Cd$_3$Mn$_2$Te$_5$ (I$\bar{4}$m2, #119) was studied in r²SCAN with the gap of HSE06, with independent particles, where its film k at 365 nm equals 1.12 and its index of refraction of the film at 365 nm equals 3.48. TlNi$_3$O$_6$ (Cmcm, #63) was studied in r²SCAN with the gap of HSE06, with independent particles, where its film k at 365 nm equals 1.40 and its index of refraction of the film at 365 nm equals 3.26.